DFT-PBEsol run on Ga2Al3As4Sb (R3m), (11-20) surface plane, thickness t = 8.2 Å finished: surface energy γ = 0.66 J m-2
DFT (LDA) run on Hf3ZrO4S2Te2 (P1) finished: effective mass of electrons = 0.71 m0